Compound & Space group & System & Method & Remark & a_iso(⁹¹Zr) [MHz] \\
\hline
monoclinic ZrO₂ & - & Sc-vacancy pair (Sc_Zr–V_O), charge +2, spin 1/2, on the O site with 3 Zr at a mean 2.09 Å, about C1 symmetry, nucleus: Zr with 7 O at 2.04 to 2.28 Å, 4.66 Å from the atom with the most spin & PBEsol on HSE06 geometries & the isotropic part is numerically unsure by about 3 MHz; the isotropic part lacks core polarization & -2.72 \\
α-Al₂O₃ & - & Zr-H pair (Zr_Al–Hᵢ), charge +1, spin 1/2, about C1 symmetry, nucleus: Zr with 1 H at 1.93 Å and 6 O at 1.99 to 2.14 Å, part of the defect, 1.93 Å from the atom with the most spin & HSE06 & this charge is never the stable one; the isotropic part is numerically unsure by about 3 MHz; the isotropic part lacks core polarization & -57.7 \\
HfZrO₄ & Pc & La-vacancy pair (La_Hf–V_O), polar orthorhombic phase, Hf and Zr in alternate (001) planes, charge 0, spin 1/2, on the O site with 2 Hf and 1 Zr at a mean 2.11 Å, about C1 symmetry, nucleus: Zr with 7 O at 2.04 to 2.27 Å, 3.53 Å from the atom with the most spin & r²SCAN on HSE06 geometries & the isotropic part is numerically unsure by about 3 MHz; the isotropic part lacks core polarization; in a test radical the isotropic part was over 25% off the all-electron value & -12.9 \\